DFT results

Calculations on a single Al adatom at a type-A step edge (square microfacet) of Hf(0001) with RPBE (remark: the same calculation in r2SCAN+rVV10 missed its lab check on barriers; the program warned about an electronic state; the slab's magnetism may be an artefact) yield an activation energy for hopping down over the step edge, starting at the upper edge of 0.986 eV and an exchange barrier for interlayer transport down the step, measured from the upper-edge site of 0.439 eV.